DFT results

compound, case, method, remark, result
pristine Cu(111), "SiH3(NSi2H6) adsorbed on a full inhibitor layer of butanethiol (bound by BuSH → C4H9S* + ½ H2; 6.1 per nm²), lateral cell area 1.48 nm², under 10 Pa of gas", transition-state theory on rev-vdW-DF2//r2SCAN+rVV10, not checked against measurements; with estimated vibrations, "log10(equilibrium coverage) of the molecularly adsorbed species at 250 °C, as a fraction of sites and with reactions neglected -9.7"
"methylated amorphous SiO₂ as a model for SiOCH, with 2.8 Si–CH₃ nm⁻² and 1.4 OH nm⁻²", "reaction C10H23Si* + H2 → C10H24Si + H* at a full inhibitor layer of (dimethylamino)dimethyl(octyl)silane (bound by SiMe2(nOct)(NMe2) + H* → SiC10H23* + C2H7N; 0.7 per nm²), surface cell area 1.45 nm²", HSE06-D3(BJ)//r2SCAN+rVV10, r2SCAN+rVV10 missed its lab check on layers' densities and losses; crowded by its periodic images; one patch of a glass that a learned potential made; the slab may have a lower form, "ETS − EIS, with the adsorbed state as initial state (IS) 2.64 eV; TS energy relative to separated reactants 2.54 eV"
bare TiN(100) slab, "MoCl5 adsorbed on a full inhibitor layer of ethanethiol (bound by EtSH → C2H5S* + ½ H2; 5.0 per nm²), less one molecule per cell,, surface cell area 1.78 nm²", r2SCAN+rVV10, -, "minimum Mo(molecule)–S(inhibitor) distance 2.57 angstrom; d(Cl_ads–Ti_surf), shortest 2.41 angstrom; Δz of the precursor's Mo from the undisturbed layer's top heavy atom, positive above it -0.6 angstrom; Q_Bader(adsorbate) -1.20 e"
amorphous HfO₂ with adsorbed O-MoH(C₅H₅)₂* (OH density 6.7 per nm²) from the reaction of molybdenocene dihydride with O-H* that releases H₂, "reaction MoH(C5H5)2* + H2 → MoH2(C5H5)2* + H* (with that H on an atom that held the fragment), surface cell area 1.19 nm²", r2SCAN+rVV10, not checked against measurements; one patch of a glass that a learned potential made; the saddle may be that of another motion, TS energy relative to separated reactants 1.07 eV